r2SCAN with semicore states gives an O atom (bonded to 1 In and 2 Ga at 1.85 to 2.32 Å) in amorphous In-Ga-Zn-O (In:Ga:Zn = 1:3:2) (defect-free, melt-quenched sample 6) (remark: such values missed their lab check; a learned potential made the glass) a NQCC C_Q for ¹⁷O of 5.77 MHz.

HSE06 on r2SCAN geometries gives an O atom (bonded to 1 In, 1 Ga and 1 Zn; 2.47 Å from the defect) at an O vacancy with one H 2.9 Å away (charge -1; as H on metal; the missing O was bonded to 2 In, 1 Ga and 1 Zn; the metals nearest to the vacant site are Ga at 1.6 Å, In at 1.9 Å, Zn at 2.3 Å, In at 2.3 Å and Zn at 3.0 Å) in amorphous In-Ga-Zn oxide (In:Ga:Zn = 2:1:1) (remark: such values missed their lab check; a learned potential made the glass; it may ionize in a larger cell; metals trap two of the electrons, and in HSE06 such forms are almost never as stable as charge +1) a NQCC C_Q for ¹⁷O of 5.91 MHz.